CaInSn$_4$ (#71) (at the lattice parameters of SrInSn$_4$) was studied in DFT-LDA, where its calculated band gap equals 0.00 eV.

Within DFT-LDA, 21R-carborundum (#160) (at 2 GPa) is found to have a calculated band gap of 1.88 eV. When SiC (21R, R3m) at ambient pressure is measured, the band gap is 2.86 eV (exciton energy gap, at 4.2 or 6 K).

Within r2SCAN+D3(BJ), C2Cl4N3P (Cmcm) is found to have a calculated band gap of 3.97 eV.

Within HSE, AlTiW$_6$ (#123) is found to have a calculated band gap of 0.00 eV.